HISS run on CoNiCu3 (space group R3m), (11-20) surface, 6.2 Å film finished: mean density of states in a window of roughly ±0.2 eV centred on E_F = 0.226 states/eV per atom, spin polarisation in the vicinity of the Fermi level = -2.61 %, largest local spin magnetic moment μ_spin = 2.023 Bohr magnetons